First-principles data

zinc blende GaSb (+1.2% (001) biaxial strain) was studied in PET-OMAD-S (machine-learned potential), where its energy relative to the unstrained structure equals 1.705 meV/atom and its average in-plane stress (tensile positive) equals 0.794 GPa.
tetragonal AlScN2 (P-4m2) ((001) in-plane biaxial strain of +2%, no out-of-plane cell relaxation) was studied in PBE, where its energy relative to the unstrained structure equals 10.17 meV/atom and its average in-plane stress (tensile positive) equals 6.387 GPa.